DFT results

* ZnSiO3 (Imm2), +1.2% biaxial strain in the (100) plane: MACE-MPA-0 (machine-learned potential) E_strained − E_unstrained 3.235 meV atom⁻¹, ⟨σ_∥⟩ (tension positive) 4.560 GPa
* delafossite-type copper tantalum nitride, ε_biax = -1.6% in the (10-10) plane: PET-OMAD-S (machine-learned potential) E_strained − E_unstrained 6.358 meV atom⁻¹, ⟨σ_∥⟩ (tension positive) -5.807 GPa
* SiGe (Cm), +1.5% uniaxial strain along [100]: GGA-PBEsol E_strained − E_unstrained 2.000 meV atom⁻¹, uniaxial stress (tension positive) 1.961 GPa
* rhombohedral antimony, ε_biax = +2% in the (0001) plane: GGA-PBE E_strained − E_unstrained 6.809 meV atom⁻¹, ⟨σ_∥⟩ (tension positive) 1.728 GPa
* Cd2SeTe (P-4m2), -2.4% biaxial strain in the (001) plane, other dimensions held: GGA-PBEsol E_strained − E_unstrained 12.82 meV atom⁻¹, ⟨σ_∥⟩ (tension positive) -2.668 GPa
* ordered In0.75Ga0.25P (P3m1), -1% axial strain in the [1-100] direction: r²SCAN E_strained − E_unstrained 0.770 meV atom⁻¹, uniaxial stress (tension positive) -0.990 GPa
* CdHgSe2 (P3m1), -3% biaxial strain in the (11-20) plane: Stillinger-Weber (force field) E_strained − E_unstrained 14.91 meV atom⁻¹, ⟨σ_∥⟩ (tension positive) -2.898 GPa
* CuAu-type In0.5Ga0.5P, +1.5% axial strain in the [110] direction: GGA-PBEsol E_strained − E_unstrained 1.123 meV atom⁻¹, uniaxial stress (tension positive) 1.121 GPa
* TaNb2V3N6 (Pm), -1% axial strain in the [010] direction: PET-OMat-S (machine-learned potential) E_strained − E_unstrained 1.813 meV atom⁻¹, uniaxial stress (tension positive) -5.826 GPa
* YSc5N6 (Pmmm), ε_biax = +1.6% in the (001) plane: PET-MAD-S 1.6 (machine-learned potential) E_strained − E_unstrained 7.966 meV atom⁻¹, ⟨σ_∥⟩ (tension positive) 6.537 GPa
* WPCl, two-dimensional crystal, both in-plane lattice constants changed by +4%: rSCAN E_strained − E_unstrained 37.00 meV atom⁻¹, mean in-plane stress (σ_xx + σ_yy)/2 (negative in compression) 4.886 N/m
* ordered Mg0.25Cd0.25Zn0.5O (Pm), -1% axial strain in the [001] direction: MACE-MPA-0 (machine-learned potential) E_strained − E_unstrained 0.395 meV atom⁻¹, uniaxial stress (tension positive) -0.937 GPa